First-principles data

N_O in a sheet of SnO (x_N = 5.56%) was studied in DFT (r2SCAN), where its height difference Δz between the highest and lowest atoms equals 2.404 Å, its mean distance between the dopant and its 4 nearest neighbours equals 2.188 Å and its relative variation of the area per atom equals 0.745 %.
Within DFT (r2SCAN), Cl_S in a sheet of Mg2Ga2S2Se3 (x_Cl = 25%) is found to have a height difference Δz between the highest and lowest atoms of 12.82 Å, an average distance from the dopant site to its nearest neighbor of 2.565 Å and a relative variation of the area per atom of 0.966 %.
Within DFT (r2SCAN), neutral Te_In (6-fold site) in a sheet of BiIn3Te6 (cell size N_atoms = 40) is found to have a height difference Δz between the highest and lowest atoms of 10.99 Å, a mean radial displacement of the defect's first coordination shell (positive outward) of 0.045 Å and a largest host-atom relaxation distance of 0.339 Å.
Neutral V_B in a sheet of B2S2O9 (cell size N_atoms = 52) was studied in DFT (PBEsol), where its height difference Δz between the highest and lowest atoms equals 7.442 Å, its mean radial displacement of the defect's first coordination shell (positive outward) equals 0.158 Å and its largest host-atom relaxation distance equals 0.892 Å.
Neutral V_Sn in a sheet of NbSn2S6 (cell size N_atoms = 36) was studied in DFT (r2SCAN), where its height difference Δz between the highest and lowest atoms equals 2.918 Å, its mean radial displacement of the defect's first coordination shell (positive outward) equals 0.093 Å and its largest host-atom relaxation distance equals 0.311 Å.
Within DFT (r2SCAN), neutral V_H in a sheet of LuHCl (cell size N_atoms = 24) is found to have a height difference Δz between the highest and lowest atoms of 5.992 Å, a mean radial displacement of the defect's first coordination shell (positive outward) of -0.042 Å and a largest host-atom relaxation distance of 0.050 Å.
A neutral Sn-on-S antisite (next to 3 Sn) in a sheet of Sn2PtS6 (27-atom cell) was studied in hybrid DFT (HSE06), where its height difference Δz between the highest and lowest atoms equals 3.844 Å, its mean radial displacement of the defect's first coordination shell (positive outward) equals 0.011 Å and its largest host-atom relaxation distance equals 0.318 Å.
Within hybrid DFT (HSE06), neutral S_Se (site 1 of 2) in a sheet of Hf3S3Se2Te (cell size N_atoms = 27) is found to have a height difference Δz between the highest and lowest atoms of 3.447 Å, a mean radial displacement of the defect's first coordination shell (positive outward) of -0.012 Å and a largest host-atom relaxation distance of 0.024 Å.
Neutral V_S (site 1 of 2) in a sheet of HfTiSnS6 (cell size N_atoms = 36) was studied in DFT (PBEsol), where its height difference Δz between the highest and lowest atoms equals 3.183 Å, its mean radial displacement of the defect's first coordination shell (positive outward) equals 0.214 Å and its largest host-atom relaxation distance equals 0.612 Å.
Within DFT (r2SCAN), neutral V_Ta in a sheet of NiTa2S6 (cell size N_atoms = 27) is found to have a height difference Δz between the highest and lowest atoms of 3.719 Å, a mean radial displacement of the defect's first coordination shell (positive outward) of 0.054 Å and a largest host-atom relaxation distance of 1.596 Å.
Within DFT (PBEsol), neutral C_N in a sheet of NiCuC4N4 (cell size N_atoms = 20) is found to have a height difference Δz between the highest and lowest atoms of 0.000 Å, a mean radial displacement of the defect's first coordination shell (positive outward) of -0.045 Å and a largest host-atom relaxation distance of 0.064 Å.
Within r²SCAN+rVV10, a sheet of NiC4N2H8O4 (space group C2/m) (2 layers) is found to have a height difference Δz between the highest and lowest atoms of 6.622 Å and an average layer spacing d_avg of 4.140 Å.
Neutral V_Ga (next to 1 Ga, 2 S and 1 Te) in a sheet of Ga4TeSeS2 (cell size N_atoms = 32) was studied in DFT (PBEsol), where its height difference Δz between the highest and lowest atoms equals 5.220 Å, its mean radial displacement of the defect's first coordination shell (positive outward) equals -0.313 Å and its largest host-atom relaxation distance equals 1.556 Å.
A neutral Te vacancy (site 2 of 6) in a sheet of InGa2Te3 (36-atom cell) was studied in DFT (PBEsol), where its height difference Δz between the highest and lowest atoms equals 5.713 Å, its mean radial displacement of the defect's first coordination shell (positive outward) equals -0.145 Å and its largest host-atom relaxation distance equals 0.759 Å.
Within rVV10, a sheet of ErHCl (space group R-3m) (1 layer) is found to have a height difference Δz between the highest and lowest atoms of 6.186 Å and a length of lattice vector a of 3.803 Å.
Within hybrid DFT (HSE06), neutral Hf_Te (site 5 of 5) in a sheet of HfTe5 (cell size N_atoms = 30) (remark: doubtful: a label or description may not fit the structure that was computed) is found to have a height difference Δz between the highest and lowest atoms of 4.864 Å, a mean radial displacement of the defect's first coordination shell (positive outward) of -0.220 Å and a largest host-atom relaxation distance of 2.126 Å.
Within DFT (PBEsol), a neutral S vacancy (next to 2 Mo and 1 Nb) in a sheet of NbW2Mo2S10 (30-atom cell) is found to have a height difference Δz between the highest and lowest atoms of 3.227 Å, a mean radial displacement of the defect's first coordination shell (positive outward) of 0.061 Å and a largest host-atom relaxation distance of 0.106 Å.
Within hybrid DFT (HSE06), a neutral Sn vacancy in a sheet of SnPtS2Se2 (36-atom cell) is found to have a height difference Δz between the highest and lowest atoms of 3.043 Å, a mean radial displacement of the defect's first coordination shell (positive outward) of -0.391 Å and a largest host-atom relaxation distance of 2.188 Å.
A two-dimensional crystal of Na2H6PtO6 (space group P-3, no. 147) (1-layer) was studied in HSE06+D3, where its height difference Δz between the highest and lowest atoms equals 3.681 Å and its length of lattice vector a equals 5.713 Å.
Neutral Se_Cu in a sheet of Cu2Sb2Se5 (cell size N_atoms = 36) was studied in DFT (r2SCAN), where its height difference Δz between the highest and lowest atoms equals 6.829 Å, its mean radial displacement of the defect's first coordination shell (positive outward) equals 0.119 Å and its largest host-atom relaxation distance equals 0.893 Å.
A neutral Te vacancy (6-fold site) in a sheet of Te2Se (48-atom cell) was studied in hybrid DFT (HSE06) (remark: doubtful: the cell may not be fully relaxed), where its height difference Δz between the highest and lowest atoms equals 3.754 Å, its mean radial displacement of the defect's first coordination shell (positive outward) equals -0.394 Å and its largest host-atom relaxation distance equals 2.679 Å.
Within DFT (PBEsol), neutral Vac_Te (next to 2 V and 1 Zr) in a sheet of Zr2VTe6 (cell size N_atoms = 27) is found to have a height difference Δz between the highest and lowest atoms of 3.814 Å, a mean radial displacement of the defect's first coordination shell (positive outward) of 0.352 Å and a largest host-atom relaxation distance of 0.393 Å.
Se_Te in a sheet of WTe2 (x_Se = 4.17%) was studied in hybrid DFT (HSE06), where its height difference Δz between the highest and lowest atoms equals 3.707 Å, its mean distance between the dopant and its 3 nearest neighbours equals 2.529 Å and its relative variation of the area per atom equals -0.567 %.
I_Br in a sheet of C3NH5Br (x_I = 16.7%) was studied in DFT (r2SCAN), where its height difference Δz between the highest and lowest atoms equals 4.190 Å, its mean distance between the dopant and its 3 nearest neighbours equals 2.446 Å and its relative variation of the area per atom equals 1.365 %.